Computed values

Compound	Symmetry	System	Theory	Remark	Result
Ga2NP	P3m1, No. 156	(10-10) plane strained biaxially by +1.2%	DFT (PBEsol)	-	Drude plasma energy ħω_p averaged over directions 1.879 eV; direction-averaged resistivity scaling figure of merit (ρ_0λ) 69.83 10⁻¹⁶ Ω m²; strain-induced change in total energy 3.013 meV per atom; average in-plane stress (tensile positive) 2.552 GPa
Zr2AuAg	I4/mmm	on the lattice of Zr2AuZn	DFT (PBEsol)	doubtful	Drude plasma energy ħω_p averaged over directions 6.838 eV; ħω_p,ab 7.144 eV